crystal & space group & system & theory & remark & result \\
\hline
rhenium & P6$_3$/mmc & unsupported 0.72-nm-thick nanosheet with (10$\bar{1}$0) faces, made, 6 atomic layers, both faces Re-terminated and cut 0.80 Å above the next layer, 300 K, current along [1-210] & PBEsol + non-self-consistent spin-orbit coupling on rescaled r2SCAN geometries & not checked against measurements & ballistic conductance per unit width 10.5 G₀/nm; ballistic electrical conductance divided by cross-section area 1.14 ×10¹⁵ S/m²; Sharvin conductance per unit area relative to the bulk value 1.17; CRTA conductivity divided by the bulk value at identical τ 0.976 \\
molybdenum phosphide & P$\bar{6}$m2 & unsupported 0.65-nm-thick nanosheet with (11$\bar{2}$0) faces, made, 4 atomic layers, with 5.6 F atoms/nm² adsorbed in an ordered layer on the top face, 300 K, current along [0001] & RPBE on rescaled r2SCAN geometries & not checked against measurements; very sensitive to the Fermi level & ballistic-limit G/W (chemical potential shift Δμ = -0.2 eV) 7.03 G₀/nm; ballistic-limit G/W (chemical potential shift Δμ = -0.1 eV) 7.71 G₀/nm; ballistic-limit G/W (chemical potential shift Δμ = +0.1 eV) 4.06 G₀/nm; ballistic-limit G/W (chemical potential shift Δμ = +0.2 eV) 4.94 G₀/nm \\
PtAl & P2$_1$3 & unsupported 1.22-nm-thick nanosheet with (100) faces, made, 10 atomic layers, both faces Al/Pt-terminated and cut 0.92 Å above the next Al/Pt layer, with 4.2 O atoms/nm² adsorbed in an ordered layer on the top face, 300 K, current along the less conductive in-plane <100> axis & r²SCAN & not checked against measurements & ballistic conductance per unit width 3.55 G₀/nm; ballistic electrical conductance divided by cross-section area 0.226 ×10¹⁵ S/m²; Sharvin conductance per unit area relative to the bulk value 1.12; CRTA conductivity divided by the bulk value at identical τ 0.886; G$_{bal}$/G$_{bal}$,clean along the same crystal direction 0.724 \\
gold & Fm$\bar{3}$m & unsupported 0.71-nm-thick nanosheet with (111) faces, made, 3 atomic layers, with 6.8 F atoms/nm² adsorbed in an ordered layer on the top face, 300 K, current along [10-1] & PBEsol on rescaled r2SCAN geometries & not checked against measurements & ballistic-limit G/W (chemical potential shift Δμ = -0.2 eV) 5.28 G₀/nm; ballistic-limit G/W (chemical potential shift Δμ = -0.1 eV) 5.50 G₀/nm; ballistic-limit G/W (chemical potential shift Δμ = +0.1 eV) 5.71 G₀/nm; ballistic-limit G/W (chemical potential shift Δμ = +0.2 eV) 5.80 G₀/nm \\
Os$_2$Al$_3$ & I4/mmm & unsupported 0.22-nm-thick nanosheet with (110) faces, made, 1 atomic layer, 300 K, current along [1-1-1] & PBEsol on rescaled r2SCAN geometries & not checked against measurements & ballistic conductance per unit width 2.46 G₀/nm; ballistic electrical conductance divided by cross-section area 0.868 ×10¹⁵ S/m²; Sharvin conductance per unit area relative to the bulk value 2.80; CRTA conductivity divided by the bulk value at identical τ 3.24; percentage of ballistic conductance carried by majority-spin electrons 53 % \\
hafnium nitride & Fm$\bar{3}$m & unsupported 1.12-nm-thick nanosheet with (110) faces, made, 7 atomic layers, 300 K, current along [001] & PBEsol on rescaled r2SCAN geometries & not checked against measurements & ballistic-limit G/W (chemical potential shift Δμ = -0.2 eV) 10.6 G₀/nm; ballistic-limit G/W (chemical potential shift Δμ = -0.1 eV) 11.3 G₀/nm; ballistic-limit G/W (chemical potential shift Δμ = +0.1 eV) 11.9 G₀/nm; ballistic-limit G/W (chemical potential shift Δμ = +0.2 eV) 12.2 G₀/nm \\
osmium monosilicide & Pm$\bar{3}$m & unsupported 1.46-nm-thick nanosheet with (110) faces, made, 7 atomic layers, 300 K, current along [1-10] & PBEsol + non-self-consistent spin-orbit coupling on rescaled r2SCAN geometries & not checked against measurements & ballistic conductance per unit width 7.36 G₀/nm; ballistic electrical conductance divided by cross-section area 0.392 ×10¹⁵ S/m²; Sharvin conductance per unit area relative to the bulk value 1.15; CRTA conductivity divided by the bulk value at identical τ 0.617 \\
tungsten disilicide & I4/mmm & unsupported 3.12-nm-thick nanosheet with (001) faces, made, 24 atomic layers, both faces Si-terminated and cut 1.29 Å above the next W layer, 300 K, current along [110] & PBEsol + non-self-consistent spin-orbit coupling on rescaled r2SCAN geometries & not checked against measurements & ballistic conductance per unit width 8.41 G₀/nm; ballistic electrical conductance divided by cross-section area 0.209 ×10¹⁵ S/m²; Sharvin conductance per unit area relative to the bulk value 1.58; CRTA conductivity divided by the bulk value at identical τ 1.10 \\